Calculated properties

formula, space group, system, theory, formation energy [eV]
ZrSnS2Se2, Pm, "neutral S-on-Se antisite (next to 2 Sn and 1 Zr), 24-atom cell, from the pure elements", LDA, -0.33
TaW6Mo, "P2/m, No. 10", "neutral tantalum vacancy, pure-element reservoirs, 32-atom supercell", PBEsol, 4.03